Simulation summary

When HgBe2In2Cl6 (space group P-1) is calculated with r2SCAN+rVV10, the Hg 5d electron count per atom (filled states) is 10, the mercury 5d band centre (filled states only, valence band top at zero) is -5.46 eV, the In 5s electron count per atom (filled states) is 1.8, the indium 5s band centre (filled states only, valence band top at zero) is -2.86 eV, the In 5p electron count per atom (filled states) is 1.0 and the Cl 3p electron count per atom (filled states) is 5.4.